Relaxed structures from a DFT study of these cases:
- an O vacancy with added N near the interface of monoclinic HfO2(001) on amorphous SiO2
- an O vacancy near the interface of monoclinic HfO2(001) on amorphous SiO2

They can include metastable forms and reference structures, such as a clean host or a free molecule. Learned potentials proposed many of the starting structures, and made any amorphous part.

A periodic cell (Hf50NO177Si39, charge +1), relaxed in r2SCAN:
267
Lattice="11.4649 0 0 0.1224 11.5557 0 0 0 26.6217" pbc="T T T"
O 0.521 4.085 0.037
O 10.473 1.848 0.086
O 2.876 8.643 0.082
O 7.928 8.855 0.11
O 3.429 11.319 0.076
O 1.168 6.733 0.199
O 6.119 4.157 0.282
O 2.761 2.293 0.496
O 9.644 5.298 0.546
O 0.581 9.313 0.495
O 7.436 0.266 0.609
O 5.466 7.002 0.749
Hf 5.664 11.409 0.659
Hf 3.551 6.783 0.925
Hf 9.987 9.027 0.959
Hf 0.764 2.242 1.199
Hf 7.73 4.508 1.212
Hf 9.108 0.802 1.38
Hf 4.699 3.192 1.36
Hf 2.393 10.102 1.53
Hf 0.125 5.59 1.569
O 3.589 4.905 1.738
Hf 6.816 8.002 1.668
O 1.173 0.319 1.762
O 8.29 2.709 1.795
O 5.833 9.733 1.875
O 10.627 7.367 2
O 5.459 1.459 2.354
O 10.113 10.706 2.389
O 0.901 3.78 2.53
O 7.743 6.171 2.464
O 3.279 8.36 2.559
O 10.8 1.761 2.727
O 8.605 8.682 2.71
O 6.278 4.039 2.804
O 1.661 6.28 2.823
O 3.837 10.974 2.769
O 3.523 2.858 3.215
O 10.323 5.128 3.235
O 8.126 0.577 3.271
O 1.227 9.74 3.254
O 5.883 7.592 3.492
Hf 0.201 0.01 3.628
Hf 7.124 2.31 3.661
Hf 2.614 4.627 3.674
Hf 9.488 6.981 3.693
Hf 4.822 9.357 3.731
Hf 3.957 1.06 4.007
Hf 10.851 3.365 4.132
Hf 1.766 7.943 4.109
Hf 8.65 10.319 4.072
Hf 6.313 5.696 4.156
O 1.918 0.795 4.398
O 6.642 10.049 4.44
O 8.846 3.043 4.507
O 4.313 5.404 4.461
O 11.22 7.564 4.562
O 5.848 1.325 5.023
O 10.536 10.554 5.036
O 1.295 3.649 5.092
O 8.221 5.934 5.137
O 3.637 8.252 5.153
O 11.133 1.478 5.331
O 8.932 8.401 5.348
O 4.36 10.732 5.34
O 6.59 3.788 5.367
O 2.054 6.086 5.414
O 3.57 2.055 5.886
O 1.353 9.004 5.899
O 8.271 11.318 5.918
O 10.49 4.405 5.955
O 5.952 6.595 6.041
Hf 1.574 1.74 6.269
Hf 8.478 4.053 6.326
Hf 10.835 8.682 6.288
Hf 6.27 10.97 6.276
Hf 3.924 6.36 6.361
Hf 9.892 0.44 6.698
Hf 5.297 2.745 6.684
Hf 3.096 9.661 6.73
Hf 0.777 5.065 6.752
Hf 7.696 7.353 6.771
O 2.124 11.457 7.034
O 8.971 2.252 7.149
O 4.348 4.531 7.123
O 6.723 9.132 7.086
O 11.352 6.91 7.227
O 6.193 1.053 7.649
O 10.873 10.304 7.634
O 1.614 3.375 7.703
O 8.598 5.639 7.847
O 4 7.958 7.759
O 6.981 3.602 7.949
O 4.777 10.515 7.923
O 0.081 1.313 7.954
O 2.435 5.917 8.042
O 9.354 8.225 7.99
O 8.814 0.09 8.524
O 4.241 2.423 8.517
O 2.01 9.308 8.508
O 11.099 4.739 8.618
O 6.625 7.019 8.62
Hf 7.88 1.867 8.904
Hf 3.267 4.188 8.949
Hf 5.671 8.811 8.924
Hf 1.074 11.128 8.865
Hf 10.323 6.601 8.957
Hf 4.678 0.594 9.267
Hf 6.983 5.171 9.315
Hf 9.378 9.851 9.344
Hf 0.099 2.916 9.379
Hf 2.541 7.565 9.435
O 2.682 0.259 9.661
O 7.405 9.487 9.739
O 5.056 4.881 9.8
O 9.591 2.499 9.894
O 0.591 7.088 9.894
O 6.567 0.793 10.243
O 11.259 10.125 10.193
O 1.952 3.192 10.303
O 4.479 7.7 10.385
O 7.293 3.238 10.519
O 5.126 10.21 10.501
O 0.421 1.005 10.553
O 2.887 5.572 10.658
O 9.751 7.838 10.698
O 8.366 5.509 10.855
O 4.292 1.613 11.05
O 2.135 8.813 11.108
O 8.963 10.956 11.125
O 11.163 3.99 11.246
Hf 2.292 1.196 11.528
N 6.992 5.961 11.474
Hf 4.752 5.866 11.591
Hf 7.051 10.451 11.595
Hf 9.157 3.551 11.714
Hf 0.158 8.2 11.698
Hf 6.104 2.15 11.788
Hf 10.751 11.488 11.839
Hf 3.869 9.453 11.911
Hf 1.536 4.591 12.032
O 3.012 11.126 12.332
O 7.564 8.794 12.435
O 5.002 3.823 12.451
Hf 8.503 7.109 12.521
O 1.503 6.822 12.55
O 10.98 9.766 12.682
O 9.609 1.656 12.799
O 2.529 2.879 12.828
O 7.206 0.628 12.879
O 4.047 7.675 12.985
O 0.686 0.63 13.14
O 7.559 3.029 13.088
O 5.448 10.498 13.076
O 9.405 4.845 13.205
O 10.552 7.006 13.2
O 3.333 5.357 13.257
Si 3.984 3.101 13.533
O 4.763 1.579 13.59
Si 2.757 6.847 13.581
Si 8.219 1.66 13.678
O 0.54 4.73 13.709
Si 10.647 5.523 14.007
Si 5.018 0.035 14.241
O 1.592 9.798 14.247
O 8.155 6.934 14.461
Si 0.838 11.269 14.467
O 2.303 7.38 15.042
O 10.78 11.012 15.015
O 3.885 3.495 15.05
O 3.91 11.007 15.064
O 8.202 1.629 15.293
O 6.123 0.231 15.389
Si 1.602 8.769 15.522
O 10.477 5.393 15.61
O 8.944 9.153 15.644
O 1.519 0.384 15.72
Si 8.271 7.676 15.874
O 11.513 8.631 15.933
Si 10.367 9.796 16.025
Si 6.877 1.36 16.253
Si 2.903 11.091 16.313
O 5.997 2.721 16.423
Si 4.6 3.563 16.488
O 6.793 7.804 16.479
O 2.441 9.564 16.671
O 4.779 5.139 16.769
Si 10.33 5.875 17.147
O 9.112 6.932 17.064
O 3.531 2.939 17.513
O 10.34 10.406 17.502
O 3.434 0.289 17.566
O 0.238 6.588 17.618
O 7.197 0.766 17.716
O 4.585 7.69 17.688
Si 6.089 8.309 17.826
O 6.32 9.898 17.864
Si 4.247 6.118 17.953
O 2.678 5.938 18.188
O 10.076 4.718 18.292
Si 3.1 1.657 18.384
O 1.528 1.661 18.724
Si 7.052 11.057 18.727
Si 1.276 6.379 18.833
Si 10.112 10.597 19.08
O 5.075 5.626 19.25
O 6.674 7.722 19.233
O 8.504 10.655 19.342
O 10.749 0.388 19.534
O 4.025 1.698 19.689
O 1.446 7.749 19.651
Si 10.767 4.407 19.761
O 0.699 5.227 19.808
Si 0.42 1.473 19.899
O 10.808 9.37 19.882
O 5.986 11.343 19.904
O 11.085 2.857 20.029
Si 6.194 6.433 20.082
O 7.453 5.483 20.365
Si 0.786 8.94 20.493
O 1.854 10.171 20.471
Si 4.864 0.769 20.703
O 9.848 4.864 21.014
O 1.229 1.034 21.256
O 5.892 1.708 21.508
O 5.483 6.814 21.498
O 3.722 0.003 21.597
Si 8.369 5.018 21.611
Si 2.236 11.261 21.624
O 5.238 4.183 21.972
O 0.576 8.499 22.043
O 7.772 3.597 22.184
Si 6.27 2.999 22.376
Si 5.037 5.682 22.563
O 8.313 6.179 22.767
O 3.538 5.812 23.085
O 1.742 10.616 23.052
Si 0.762 9.339 23.409
O 6.05 2.476 23.905
O 5.986 5.797 23.873
Si 7.368 6.58 24.036
O 10.789 9.813 23.957
O 10.104 0.701 24.314
O 1.677 4.712 24.346
O 7.084 8.145 24.28
O 11.23 2.983 24.395
Si 3.199 5.174 24.542
O 8.275 10.391 24.482
O 3.512 1.419 24.57
O 1.337 8.387 24.584
O 10.664 5.488 24.755
Si 9.8 10.761 24.788
Si 4.786 2.425 24.885
O 4.101 3.877 24.93
Si 0.308 4.361 25.048
Si 11.072 1.611 25.185
Si 7.261 9.41 25.288
O 8.099 6.012 25.382
O 1.104 1.064 25.66
O 3.448 6.223 25.691
O 5.93 10.203 25.704
Si 9.662 6.207 25.791
Si 2.739 1.087 25.957
O 10.118 7.719 26.003
Si 1.377 8.214 26.18
O 5.192 1.821 26.359
O 9.96 10.773 26.412

A periodic cell (Hf50NO177Si39, charge +1), relaxed in r2SCAN:
267
Lattice="11.4649 0 0 0.1224 11.5557 0 0 0 26.6217" pbc="T T T"
O 0.525 4.08 0.047
O 10.474 1.839 0.1
O 2.875 8.642 0.084
O 7.93 8.85 0.121
O 3.431 11.316 0.089
O 1.168 6.732 0.202
O 6.121 4.158 0.298
O 2.766 2.291 0.513
O 9.641 5.292 0.546
O 0.581 9.306 0.506
O 7.44 0.251 0.632
Hf 5.664 11.404 0.674
O 5.46 7.008 0.75
Hf 3.547 6.78 0.928
Hf 9.987 9.021 0.971
Hf 0.765 2.233 1.212
Hf 7.735 4.497 1.226
Hf 9.111 0.793 1.399
Hf 4.701 3.191 1.377
Hf 2.391 10.097 1.54
Hf 0.123 5.584 1.575
Hf 6.815 7.995 1.676
O 1.171 0.311 1.776
O 8.286 2.693 1.807
O 3.591 4.904 1.752
O 5.832 9.728 1.886
O 10.623 7.359 2.007
O 5.459 1.453 2.371
O 10.115 10.695 2.403
O 0.899 3.773 2.541
O 7.737 6.167 2.461
O 3.273 8.355 2.563
O 10.799 1.751 2.74
O 8.602 8.674 2.733
O 6.278 4.029 2.818
O 1.654 6.273 2.833
O 3.837 10.972 2.778
O 3.525 2.854 3.233
O 10.319 5.119 3.24
O 8.133 0.565 3.299
O 1.23 9.736 3.274
O 5.875 7.583 3.498
Hf 0.197 0.002 3.648
Hf 7.119 2.296 3.676
Hf 2.603 4.619 3.69
Hf 9.483 6.969 3.703
Hf 4.817 9.351 3.738
Hf 3.956 1.054 4.024
Hf 10.847 3.355 4.144
Hf 1.756 7.933 4.119
Hf 8.653 10.306 4.098
Hf 6.302 5.689 4.161
O 1.918 0.796 4.412
O 8.839 3.04 4.504
O 4.304 5.387 4.483
O 6.637 10.044 4.454
O 11.21 7.554 4.574
O 5.849 1.312 5.048
O 1.292 3.635 5.107
O 8.204 5.925 5.117
O 10.533 10.55 5.054
O 3.627 8.247 5.154
O 11.126 1.468 5.345
O 4.348 10.726 5.343
O 6.58 3.777 5.383
O 2.043 6.074 5.427
O 8.933 8.386 5.388
O 3.577 2.053 5.916
O 1.342 8.97 5.924
O 10.483 4.377 5.969
O 8.266 11.282 5.964
O 5.942 6.583 6.053
Hf 1.572 1.744 6.282
Hf 8.469 4.049 6.324
Hf 10.838 8.616 6.339
Hf 6.257 10.96 6.29
Hf 3.911 6.356 6.369
Hf 9.896 0.415 6.71
Hf 5.297 2.75 6.714
Hf 3.083 9.659 6.73
Hf 0.759 5.06 6.785
Hf 7.678 7.348 6.772
O 2.107 11.448 7.039
O 8.94 2.225 7.141
O 6.666 9.104 7.074
O 4.37 4.547 7.173
O 11.291 6.852 7.254
O 6.201 1.05 7.685
O 1.64 3.364 7.732
O 10.855 10.269 7.655
O 8.561 5.645 7.774
O 3.976 7.959 7.755
O 4.756 10.525 7.92
O 0.079 1.301 7.955
O 7 3.628 7.982
O 2.427 5.917 8.052
O 9.328 8.178 8.068
O 1.987 9.308 8.515
O 8.856 0.099 8.59
O 4.274 2.443 8.557
O 11.114 4.706 8.637
O 6.639 7.03 8.674
Hf 7.894 1.862 8.899
Hf 5.619 8.79 8.919
Hf 1.065 11.121 8.875
Hf 3.316 4.22 8.996
Hf 10.216 6.503 9.072
Hf 4.676 0.593 9.279
Hf 0.15 2.892 9.381
Hf 7.082 5.191 9.354
Hf 2.459 7.556 9.438
Hf 9.373 9.816 9.353
O 7.359 9.594 9.641
O 2.686 0.264 9.662
O 9.607 2.466 9.881
O 5.125 4.916 9.929
O 0.487 7.12 9.929
O 11.235 10.14 10.215
O 6.598 0.745 10.303
O 2.004 3.173 10.319
O 4.345 7.753 10.376
O 0.433 0.993 10.55
O 7.294 3.281 10.531
O 8.848 5.42 10.476
O 5.086 10.225 10.481
O 2.796 5.598 10.637
O 9.675 7.929 10.813
O 4.32 1.619 11.063
O 2.073 8.853 11.127
O 11.219 3.896 11.267
O 8.925 10.754 11.256
Hf 2.303 1.196 11.532
Hf 6.974 10.438 11.498
Hf 9.196 3.61 11.6
Hf 4.661 5.948 11.674
Hf 0.148 8.239 11.742
Hf 6.118 2.175 11.812
N 6.566 6.745 11.81
Hf 10.738 11.497 11.843
O 6.945 8.215 11.927
Hf 3.831 9.431 11.905
Hf 1.549 4.572 12.049
Hf 8.581 6.973 12.4
O 3.082 11.149 12.357
O 5.026 3.853 12.522
O 1.472 6.814 12.548
O 11.002 9.813 12.738
O 9.632 1.628 12.771
O 2.555 2.869 12.841
O 7.204 0.643 12.862
O 7.631 3.057 13.046
O 3.934 7.723 13.044
O 0.721 0.635 13.097
O 9.321 5.005 13.11
O 5.525 10.446 13.065
O 10.603 7.043 13.229
O 3.27 5.372 13.32
O 4.794 1.559 13.6
Si 8.248 1.67 13.642
Si 4.003 3.075 13.561
Si 2.675 6.859 13.631
O 0.461 4.694 13.686
Si 10.62 5.556 13.988
Si 5.072 -0.001 14.224
O 8.244 7.291 14.33
O 1.598 9.811 14.257
Si 0.883 11.306 14.446
O 10.831 11.126 15.037
O 3.856 3.447 15.078
O 2.195 7.379 15.087
O 3.981 10.933 15.051
O 8.209 1.654 15.262
O 6.167 0.209 15.377
O 10.394 5.38 15.577
Si 1.567 8.808 15.552
O 1.621 0.43 15.655
Si 8.313 7.852 15.826
O 8.925 9.371 15.751
O 11.479 8.74 15.981
Si 10.387 9.954 16.08
Si 6.897 1.359 16.234
Si 2.961 11.098 16.283
O 5.994 2.707 16.412
O 6.826 7.849 16.431
Si 4.598 3.55 16.499
O 4.78 5.133 16.747
O 2.441 9.597 16.679
O 9.162 7.05 16.976
Si 10.32 5.931 17.102
O 3.492 0.311 17.528
O 0.268 6.597 17.53
O 10.421 10.588 17.546
O 3.539 2.956 17.553
O 4.616 7.687 17.644
O 7.215 0.772 17.701
Si 6.116 8.311 17.795
Si 4.258 6.124 17.926
O 6.332 9.901 17.866
O 2.687 5.973 18.17
O 10.05 4.808 18.278
Si 3.113 1.645 18.384
O 1.538 1.599 18.716
Si 7.059 11.069 18.719
Si 1.278 6.438 18.781
Si 10.123 10.674 19.123
O 5.077 5.626 19.225
O 6.692 7.704 19.197
O 8.511 10.676 19.341
O 1.44 7.825 19.575
O 10.722 0.455 19.66
O 4.021 1.684 19.7
Si 10.769 4.471 19.733
O 0.676 5.329 19.785
Si 0.445 1.515 19.92
O 10.81 9.418 19.886
O 5.994 11.353 19.898
O 11.156 2.931 19.969
Si 6.196 6.429 20.061
O 7.449 5.475 20.358
Si 0.797 8.985 20.475
O 1.853 10.225 20.47
Si 4.875 0.769 20.712
O 9.845 4.868 21.003
O 1.269 1.094 21.276
O 5.905 1.713 21.509
O 5.478 6.812 21.474
O 3.739 0.007 21.618
Si 8.369 5.023 21.607
Si 2.247 11.298 21.637
O 5.241 4.183 21.971
O 0.608 8.516 22.022
O 7.776 3.606 22.191
Si 6.275 3.002 22.382
Si 5.038 5.686 22.552
O 8.316 6.192 22.753
O 3.541 5.81 23.085
O 1.738 10.637 23.054
Si 0.769 9.347 23.4
O 6.052 2.476 23.909
O 5.991 5.808 23.858
O 10.787 9.808 23.942
Si 7.375 6.588 24.028
O 10.113 0.694 24.324
O 7.088 8.15 24.285
O 11.231 2.979 24.408
O 1.685 4.703 24.352
Si 3.205 5.172 24.543
O 8.279 10.39 24.493
O 3.517 1.42 24.584
O 1.337 8.398 24.584
O 10.674 5.487 24.762
Si 9.807 10.752 24.792
Si 4.793 2.425 24.896
O 4.11 3.878 24.935
Si 0.315 4.357 25.057
Si 11.075 1.607 25.198
Si 7.265 9.41 25.299
O 8.106 6.01 25.368
O 1.108 1.065 25.676
O 3.449 6.223 25.692
O 5.934 10.203 25.716
Si 9.665 6.204 25.792
Si 2.744 1.086 25.972
O 10.12 7.716 26.01
Si 1.376 8.213 26.182
O 5.199 1.822 26.371
O 9.968 10.761 26.416

A periodic cell (Hf50NO177Si39, charge +2, net moment 1 μB), relaxed in r2SCAN:
267
Lattice="11.4649 0 0 0.1224 11.5557 0 0 0 26.6217" pbc="T T T"
O 0.527 4.061 0.017
O 10.474 1.822 0.064
O 2.888 8.624 0.066
O 7.94 8.851 0.11
O 3.433 11.298 0.078
O 1.183 6.717 0.195
O 6.098 4.146 0.267
O 2.769 2.274 0.486
O 9.659 5.266 0.545
O 0.592 9.291 0.477
O 7.439 0.25 0.58
Hf 5.67 11.389 0.637
O 5.485 7.014 0.685
Hf 3.58 6.771 0.888
Hf 9.997 9.003 0.942
Hf 0.767 2.216 1.17
Hf 7.725 4.491 1.177
Hf 4.691 3.175 1.344
Hf 9.111 0.777 1.351
Hf 0.138 5.567 1.548
Hf 2.396 10.076 1.52
Hf 6.823 7.986 1.647
O 1.179 0.293 1.757
O 8.278 2.682 1.766
O 3.614 4.911 1.76
O 5.846 9.725 1.884
O 10.64 7.347 1.992
O 5.458 1.442 2.348
O 7.738 6.155 2.425
O 10.119 10.684 2.38
O 0.912 3.752 2.508
O 3.274 8.338 2.555
O 10.802 1.734 2.702
O 8.61 8.654 2.713
O 6.28 4.021 2.784
O 1.645 6.25 2.847
O 3.837 10.951 2.778
O 8.11 0.536 3.242
O 3.517 2.83 3.204
O 10.328 5.101 3.215
O 1.228 9.714 3.254
O 5.841 7.545 3.447
Hf 7.115 2.275 3.619
Hf 0.319 11.534 3.606
Hf 2.62 4.604 3.672
Hf 9.499 6.95 3.671
Hf 4.821 9.332 3.72
Hf 3.967 1.043 3.998
Hf 10.87 3.336 4.087
Hf 6.307 5.676 4.125
Hf 1.765 7.919 4.107
Hf 8.652 10.295 4.057
O 1.93 0.764 4.4
O 8.853 3 4.459
O 4.321 5.314 4.537
O 6.644 9.98 4.467
O 11.221 7.535 4.569
O 5.847 1.298 5.018
O 10.53 10.526 5.027
O 1.295 3.621 5.073
O 8.2 5.908 5.071
O 3.646 8.227 5.167
O 11.134 1.444 5.306
O 6.585 3.757 5.343
O 4.363 10.71 5.35
O 2.072 6.066 5.43
O 8.942 8.373 5.37
O 3.578 2.082 5.908
O 10.491 4.378 5.909
O 1.36 8.971 5.914
O 8.261 11.307 5.894
O 5.956 6.621 6.013
Hf 1.57 1.7 6.228
Hf 8.496 4.004 6.238
Hf 10.848 8.623 6.314
Hf 6.271 10.944 6.274
Hf 3.94 6.346 6.377
Hf 9.891 0.395 6.666
Hf 5.318 2.746 6.681
Hf 0.739 5.078 6.728
Hf 7.7 7.349 6.733
Hf 3.107 9.642 6.726
O 2.132 11.432 7.036
O 8.989 2.217 7.126
O 6.74 9.122 7.143
O 11.324 6.863 7.234
O 4.481 4.597 7.311
O 6.171 1.051 7.639
O 10.87 10.274 7.635
O 1.628 3.348 7.671
O 8.634 5.642 7.679
O 4.011 7.936 7.798
O 0.082 1.284 7.934
O 7.04 3.578 7.898
O 4.785 10.492 7.945
O 2.41 5.906 8.052
O 9.351 8.169 8.061
O 8.777 0.04 8.482
O 2.008 9.283 8.511
O 4.306 2.471 8.576
O 11.147 4.69 8.601
O 6.618 6.945 8.641
Hf 7.884 1.821 8.872
Hf 3.12 4.093 8.859
Hf 1.064 11.106 8.862
Hf 5.685 8.781 8.954
Hf 10.303 6.527 9.069
Hf 7.306 5.14 9.183
Hf 4.678 0.579 9.282
Hf 0.05 2.859 9.361
Hf 2.531 7.582 9.435
Hf 9.373 9.827 9.351
O 2.679 0.264 9.654
O 7.402 9.438 9.8
O 9.563 2.442 9.895
O 0.607 7.04 9.929
O 6.552 0.83 10.245
O 11.252 10.092 10.195
O 1.901 3.139 10.28
O 8.958 5.352 10.301
O 7.235 3.312 10.444
O 0.406 0.964 10.529
O 4.408 7.719 10.5
O 5.124 10.221 10.514
O 3.202 5.324 10.599
O 9.771 7.874 10.783
O 6.333 5.654 10.985
O 4.28 1.641 11.062
O 2.116 8.866 11.106
O 8.947 11.023 11.079
O 11.203 3.877 11.273
Hf 2.268 1.201 11.518
Hf 9.17 3.684 11.603
Hf 7.052 10.509 11.601
Hf 0.166 8.289 11.694
Hf 6.085 2.231 11.778
Hf 10.709 11.549 11.848
Hf 3.854 9.482 11.943
Hf 1.517 4.551 12.026
Hf 4.548 6.043 11.978
N 6.661 6.362 12.094
O 3.006 11.146 12.342
O 1.52 6.773 12.415
O 7.674 8.934 12.518
O 4.953 3.884 12.561
Hf 8.629 7.261 12.636
O 10.918 9.822 12.689
O 7.182 0.731 12.85
O 9.618 1.699 12.795
O 2.511 2.883 12.823
O 7.604 3.135 13.001
O 0.687 0.662 13.126
O 9.385 5.07 13.069
O 3.859 7.741 13.148
O 5.455 10.505 13.079
O 10.666 7.131 13.311
O 3.193 5.394 13.447
O 4.757 1.574 13.591
Si 8.223 1.757 13.64
Si 3.952 3.054 13.584
O 0.486 4.748 13.673
Si 2.546 6.872 13.681
Si 10.634 5.598 14.011
Si 5.023 0.034 14.252
O 1.498 9.825 14.277
Si 0.804 11.331 14.476
O 8.311 7.12 14.553
O 10.736 11.132 15.021
O 3.77 3.41 15.101
O 2.005 7.388 15.092
O 3.903 11.002 15.052
O 8.149 1.733 15.254
O 6.135 0.238 15.382
O 10.424 5.395 15.599
Si 1.477 8.849 15.595
O 1.525 0.422 15.712
O 8.879 9.343 15.859
Si 8.343 7.802 16.004
O 11.419 8.807 16.092
Si 10.316 10.012 16.136
Si 6.855 1.397 16.242
Si 2.905 11.122 16.309
O 5.932 2.728 16.42
Si 4.531 3.56 16.516
O 6.845 7.767 16.56
O 4.714 5.149 16.721
O 2.43 9.598 16.677
Si 10.384 5.901 17.15
O 9.231 7.032 17.129
O 3.455 0.331 17.542
O 0.351 6.549 17.529
O 3.492 2.975 17.591
O 10.369 10.73 17.56
O 7.194 0.8 17.699
O 4.603 7.705 17.686
O 6.334 9.921 17.842
Si 6.098 8.334 17.863
Si 4.285 6.127 17.95
O 10.12 4.772 18.315
O 2.736 5.953 18.282
Si 3.083 1.656 18.421
Si 7.043 11.091 18.715
O 1.514 1.586 18.763
Si 1.313 6.444 18.825
O 5.188 5.613 19.183
Si 10.099 10.732 19.151
O 6.663 7.786 19.29
O 8.486 10.711 19.362
O 1.445 7.868 19.552
O 10.694 0.49 19.743
O 4.004 1.692 19.726
Si 10.808 4.484 19.795
O 10.808 9.45 19.849
O 0.691 5.374 19.856
O 5.959 11.347 19.88
Si 0.445 1.523 19.99
O 11.202 2.956 20.063
Si 6.225 6.451 20.089
O 7.497 5.53 20.391
Si 0.788 9.014 20.457
O 1.846 10.252 20.475
Si 4.868 0.766 20.721
O 9.87 4.885 21.05
O 1.279 1.098 21.337
O 5.926 1.694 21.5
O 5.458 6.792 21.483
O 3.746 0.002 21.641
Si 8.39 5.028 21.638
Si 2.255 11.295 21.663
O 5.247 4.161 21.956
O 0.591 8.523 21.997
O 7.785 3.601 22.184
Si 6.288 2.988 22.369
Si 5.033 5.656 22.548
O 8.329 6.167 22.813
O 3.532 5.779 23.067
O 1.75 10.611 23.072
Si 0.772 9.323 23.389
O 6.06 2.465 23.899
O 5.976 5.772 23.865
O 10.793 9.775 23.947
Si 7.356 6.55 24.061
O 10.116 0.667 24.294
O 1.665 4.697 24.324
O 7.076 8.114 24.301
O 11.229 2.956 24.375
Si 3.19 5.14 24.518
O 8.279 10.365 24.472
O 3.525 1.382 24.559
O 1.342 8.358 24.562
O 10.646 5.457 24.744
Si 9.806 10.73 24.771
Si 4.792 2.399 24.869
O 4.085 3.841 24.915
Si 0.3 4.336 25.026
Si 11.077 1.585 25.162
Si 7.266 9.391 25.283
O 8.078 5.977 25.419
O 1.111 1.051 25.658
O 3.447 6.183 25.675
O 5.93 10.178 25.699
Si 9.656 6.175 25.789
Si 2.748 1.063 25.946
O 10.114 7.687 26
Si 1.389 8.192 26.159
O 5.195 1.8 26.35
O 9.967 10.749 26.398
